DD-PBE0 on HSE06 geometries gives cadmium substituting for silicon in 4H-SiC (4H polytype, charge +1, spin 3/2, on the hexagonal site of Si, about C3v symmetry, nucleus: Si with 4 C at 1.86 to 1.88 Å, 1.86 Å from the atom with the most spin, mean of 3 alike, the higher in isotropic coupling's size of 2 such) (remark: the isotropic part lacks core polarization) an A_iso(²⁹Si) of 6.64 MHz and a b(²⁹Si) (A∥ = a + 2b) of -0.35 MHz. DD-PBE0 on HSE06 geometries predicts that Te on Si's site next to interstitial F in diamond cubic Si (Fd-3m) (charge 0, spin 1/2, about C3v symmetry, nucleus: Si with 4 Si at 2.36 Å, 4.49 Å from the atom with the most spin, mean of 3 alike) (remark: the cell is far too small for this state; sensitive to the k-mesh; the isotropic part lacks core polarization) has an A_iso(²⁹Si) of -24.0 MHz and a b(²⁹Si) (A∥ = a + 2b) of -0.01 MHz.